First-principles data

| compound | symmetry | system | method | remark | electron affinity [eV] | expt. |
|---|---|---|---|---|---|---|
| (100)-oriented CsTaSBr₄ surface | C2 | 5.6 Å slab | SCAN+rVV10 | - | 4.47 | - |
| (010)-oriented Mg₂CdS₃ surface | Fdd2 | 6.0 Å slab | HLE17 | - | 3.92 | - |
| (001)-oriented alpha-magnesium sesquicarbide surface | - | 7.4 Å slab | HISS | - | 2.22 | - |
| (11-20)-oriented CaCuSb surface | P6₃/mmc | 8.8 Å slab | DFT-PBEsol | - | 3.23 | - |
| PdSeO3 | - | neutral Pd-on-Se antisite in a sheet, 40-atom cell | DFT (r2SCAN) | doubtful | 4.71 | - |
| HgS | Pmn21 | (100) surface, 15.3 Å film | DFT (r2SCAN) | - | 4.55 | - |
| AgInSTe | Cc | (010) surface, 8.6 Å film | DFT (LDA) | - | 4.51 | - |
| (11-20)-oriented lanthanum lutetium oxide surface | P3m1 | 7.5 Å slab | DFT-PBEsol | - | 1.37 | - |
| anatase TiO2 | I41/amd | (101) surface, 14.0 Å film | DFT (r2SCAN) | - | 4.98 | TiO2 (anatase, I41/amd): electron affinity 3.9 eV |
| (110)-oriented CsCl-type cesium hydride surface | Pm-3m | 13.1 Å slab | r2SCAN+D3(BJ) | doubtful: the cell, or its vacuum, may be too small for this result | 0.38 | - |
| Ga3N2P | C2 | (100) surface, 15.2 Å film | DFT-PBEsol | - | 4.45 | - |
| (10-10)-oriented K₂Pb₂Ge₂O₇ surface | P-3 | 15.0 Å slab | DFT (r2SCAN) | - | 2.09 | - |
| (100)-oriented CdHg₂Te₃ surface | I-4m2 | 6.9 Å slab | HISS | - | 3.82 | - |
| (001)-oriented Rb₂VSe₅ surface | C2 | 9.8 Å slab | hybrid DFT (HSE06) | not the ground state; doubtful: the cell isn't fully relaxed | 3.43 | - |
| (111)-oriented fluorite-type uranium dinitride surface | - | 18.1 Å slab | mTASK | - | 3.95 | - |
| (010)-oriented ordered AlP₀.₆As₀.₄ surface | Cm | 3.9 Å slab | hybrid DFT (HSE06) | - | 3.50 | - |
| nickel disulfide | P2₁/c | atomically thin sheet, layer number N = 1 | rVV10 | - | 4.57 | - |
| TiCl2 | C2/m | sheet, 2 layers | rev-vdW-DF2 | - | 4.52 | - |
| (11-20)-oriented RaCd₂P₂ surface | P-3m1 | 6.6 Å slab | N12-SX | - | 2.77 | - |
| (11-20)-oriented InSbSe₂ surface | R-3m | 6.2 Å slab | r2SCAN+rVV10+SOC | - | 3.95 | - |
| (100)-oriented ordered ZnS₀.₂Te₀.₈ surface | Imm2 | 4.2 Å slab | DFT (LDA) | - | 3.15 | - |
| (11-20)-oriented K₄MgCdSn₂ surface | P-6m2 | 7.8 Å slab | DFT (r2SCAN) | - | 2.53 | - |
| (100)-oriented bismuth oxysulfide surface | Pnnm | 7.6 Å slab | DFT (r2SCAN) | - | 3.11 | - |
| (100)-oriented AlB₅N₆ surface | C2 | 7.9 Å slab | HISS | - | 4.00 | - |